First-principles data

With r2SCAN, we obtain for SmSF in No. 129 a ρ of 6.47 g/cc and a signed distance to the hull of all other phases (positive above) of -47 meV/atom. In experiments on it, the density is 6.49 g/cm³ (tetragonal PbFCl type, X-ray density). Calculations on TlGaF<sub>6</sub> (thallium gallium fluoride) in No. 148 with r2SCAN yield a cell volume per atom of 13.3 A^3/atom. Calculations on titanium tin carbide MAX phase with r2SCAN yield a cell volume per atom of 14.9 A^3/atom. With HSE06, we obtain for ZnBeO<sub>2</sub> (zinc beryllium oxide) in No. 33 a calculated E<sub>g</sub>^dir of 4.77 eV. With learned potential, on a structure that it relaxed and DFT didn't, we obtain for the (001) face of NdNi₂Sn₂ in P4/nmm an adsorption energy of atomic hydrogen with the structure optimized and evaluated by a machine-learning potential of -0.08 eV, a ΔE<sub>ads</sub> of CH<sub>3</sub> (ML potential for both geometry optimisation and energy) of 0.62 eV and a ΔE_H* − ΔE_CH<sub>3</sub>* (ML potential, structure optimized with the same potential) of -0.70 eV. Calculations on Pa<sub>2</sub>NiIn<sub>4</sub>Te<sub>2</sub> (protactinium nickel indium telluride) in No. 119 with r2SCAN yield a ΔH<sub>f</sub> of -0.39 eV per atom. With evGW0, we obtain for NaScB<sub>2</sub>O<sub>5</sub> in No. 14 a calculated energy band gap of 9.17 eV. With r2SCAN, we obtain for the (001) face of Ac<sub>2</sub>ScSiAs in No. 129 a specific surface energy of 0.54 J/m2.